Calculated properties

Compound & Symmetry & System & Method & Result \\
\hline
CuZnCa2Ba2 & Pm, No. 6 & lattice fixed to that of Ba2Ca2ZnCd & r²SCAN & computed band gap 0.00 eV \\
PtSnS4 & P-4m2, No. 115 & - & mBEEF & electron effective mass 0.65 m_e \\